{"formula": "2H-ZnS", "expt.": "band gap 3.91 eV (2H, 2 K, gap at Gamma)", "xc": "M06-SX", "theoretical electronic band gap [eV]": 3.58}
{"formula": "tetragonal FeInCu2Se4", "sg": "I-42m", "xc": "DFT-PBEsol", "DOS near E_F (about ±0.2 eV) [states/eV per atom]": 0.549, "near-E_F spin polarization [%]": -21.47, "maximum local spin moment [μ_B]": 3.107}
{"formula": "tetragonal ZnPdLa2As2O2", "sg": "P-4m2", "xc": "MS-B86bl", "DOS near E_F (about ±0.2 eV) [states/eV per atom]": 0.445}
{"formula": "orthorhombic ordered Ba0.5Ca0.5NbB4", "sg": "Immm", "xc": "DFT-PBEsol", "V/N [Å^3/atom]": 11.0}